Calculations on ordered Li2Se0.5S0.5 (P4/mmm) with PET-OMat-S (machine-learned potential) yield a mixing enthalpy with respect to Fm-3m Li2S and Fm-3m Li2Se of 6.709 meV per atom.